Computed values

1. Pt4Ca2Ge3 (Cmce, orthorhombic): DFT (r2SCAN) ε_2^inter(0.5 eV) 84, ε_2^inter(0.75 eV) 52, ε_2^inter(1 eV) 37, ε_2^inter(1.25 eV) 27, ε_2^inter(1.5 eV) 18, ε_2^inter(2 eV) 14